[GW (G0W0@PBE)] HfO2 (I41/amd), on the lattice of TiO2: computed lowest direct bandgap = 6.551 eV [observed: unstrained HfO2 (phase not stated): smallest direct gap 5.9 eV]